formula & space group & system & theory & result \\
\hline
Mg$_2$In$_2$Se$_5$ & P$\bar{3}$m1 & indium 3d5/2 core state & HSE06 & core-level binding energy referenced to the VBM 441.74 eV \\
ordered Hf$_{0.5}$Zr$_{0.5}$O$_2$ & P2$_1$ & oxygen 1s core state & HSE06 & core-level binding energy referenced to the VBM 526.54 eV \\
BaFe$_2$S$_3$ & Pm & iron 2p core state, reference: LaFePO, in space group 129 & r2SCAN & core-level binding energy referenced to the VBM 707.58 eV; core-level shift 0.78 eV; ΔBE (initial-state contribution) 0.24 eV; final-state screening contribution to the chemical shift 0.54 eV \\
Sr$_6$Se$_5$S & C2/m & strontium 3d5/2 core state & HSE06 & core-level binding energy referenced to the VBM 131.11 eV \\
MgO (magnesia) & Fm$\bar{3}$m & magnesium 2p core state, reference: magnesium, in space group 194 & r2SCAN & core-level binding energy referenced to the VBM 47.72 eV; core-level shift -1.78 eV; ΔBE (initial-state contribution) -4.13 eV; final-state screening contribution to the chemical shift 2.36 eV \\
benitoite-type BaSi$_4$O$_9$ & - & barium 3d5/2 core state & HSE06 & core-level binding energy referenced to the VBM 773.86 eV \\
Bi$_4$As$_2$Se$_3$ & P$\bar{3}$m1 & selenium 3d core state, reference: 2H-NbSe2, in space group 194 & r2SCAN & core-level binding energy referenced to the VBM 53.15 eV; core-level shift 0.05 eV; ΔBE (initial-state contribution) 0.19 eV; final-state screening contribution to the chemical shift -0.14 eV \\
Nd(HF)(BF$_4$)$_2$F & P2$_1$/m & boron 1s core state, reference: ZrB2, in space group 191 & r2SCAN & core-level binding energy referenced to the VBM 190.53 eV; core-level shift 2.63 eV; ΔBE (initial-state contribution) -1.76 eV; final-state screening contribution to the chemical shift 4.39 eV \\
breathing pyrochlore CuInCr$_4$S$_8$ & - & indium 3d core state, reference: indium, in space group 139 & r2SCAN & core-level binding energy referenced to the VBM 444.42 eV; core-level shift 0.52 eV; ΔBE (initial-state contribution) -0.17 eV; final-state screening contribution to the chemical shift 0.70 eV \\
ordered Sb$_2$Se$_{1.5}$S$_{1.5}$ & P2$_1$/m & antimony 3d core state, reference: antimony, in space group 166 & r2SCAN & core-level binding energy referenced to the VBM 528.55 eV; core-level shift 0.35 eV; ΔBE (initial-state contribution) -0.31 eV; final-state screening contribution to the chemical shift 0.66 eV \\
alpha-SrSiO3 & C2/c & Sr 3d5/2 core level & HSE06 & core-level binding energy referenced to the VBM 129.29 eV \\
mullite-type Bi$_2$Al$_4$O$_9$ & - & aluminum 2p core state, reference: aluminium, in space group 225 & r2SCAN & core-level binding energy referenced to the VBM 71.83 eV; core-level shift -0.87 eV; ΔBE (initial-state contribution) -3.17 eV; final-state screening contribution to the chemical shift 2.30 eV \\
orthorhombic samarium orthoaluminate & - & aluminum 2p3/2 core state & HSE06 & core-level binding energy referenced to the VBM 70.71 eV \\
cubic aluminum antimonide & - & antimony 3d5/2 core state & HSE06 & core-level binding energy referenced to the VBM 524.57 eV \\
Sb$_2$TeSe$_2$ & R3m & selenium 3d5/2 core state & HSE06 & core-level binding energy referenced to the VBM 52.88 eV \\
ordered In$_{0.875}$Ga$_{0.125}$P & F$\bar{4}$3m & phosphorus 2p3/2 core state & HSE06 & core-level binding energy referenced to the VBM 127.77 eV \\